Simulation summary

crystal, case, method, remark, result
Ga vacancy near the interface of a SiO2 layer on a GaN(1-100) substrate, "6.3 Å into the GaN from interface 1, at a site bonded to 4 N, Fermi level at the VBM of GaN, against α-Ga", r²SCAN, one site in one model; the defect moves or rebonds away from this site; not checked against measurements, defect formation energy in charge state +4 7.52 eV; defect formation energy in charge state +3 6.99 eV; defect formation energy in charge state +2 7.36 eV
amorphous SiO2 with 4.1 OH/nm², "band of the umbrella of CH3 bonded to Si (mixed with the twist of CH2 bonded to C and N; 3 modes per cell) at the reacting site after the step O-H* + SiMe3(NC4H8) → O-SiMe2(NC4H8)* + CH4, cell area 1.5 nm²", rev-vdW-DF2, "not checked against measurements; one small patch, and a learned potential made the glass; the product may have lower forms", out-of-plane IR intensity per cell 38 km/mol